Computed values

According to r2SCAN ΔSCF on HSE06 geometries, a Hf atom (bonded to 5 O at 1.94 to 2.21 Å; 2.7 Å from the defect's centre; 1.3 Å into the monoclinic HfO2 from the interface) at interstitial H (charge +1; 0.5 Å into the amorphous SiO2 from the interface) in a stack of monoclinic HfO2(001) on amorphous SiO2 (remark: atoms' shifts narrowly missed their lab check; one small model of the interface; the frozen core made Hf's shifts 21% too large in test molecules) has a Hf 4f binding energy shift with respect to the average peak position within the monoclinic HfO2 without the defect of 1.01 eV.